Calculated properties

Task: estimate the HSE06-D3(BJ)//r2SCAN+rVV10 result for RuO4 adsorbed on a full inhibitor layer of HCOOH (bound by HCOOH + OH* → CHO2* + H2O; 4.1 per nm²) on amorphous SiO₂ with 4.1 OH/nm² (lateral cell area: 1.45 nm²) (remark: not checked against measurements; one patch of a glass that a learned potential made; the slab has a lower form).
Answer: molecular adsorption energy, E(surface + molecule) − E(surface) − E(molecule) -0.69 eV

Task: estimate the rev-vdW-DF2//r2SCAN+rVV10 result for bis(ethylcyclopentadienyl)ruthenium adsorbed on a full inhibitor layer of acetylacetone (enol) (bound by Hacac → C5H7O2* + ½ H2; 3.3 per nm²), less one molecule per cell, on bare molybdenum(110) (lateral cell area: 1.54 nm²) (remark: not checked against measurements).
Answer: molecular adsorption energy, E(surface + molecule) − E(surface) − E(molecule) -0.73 eV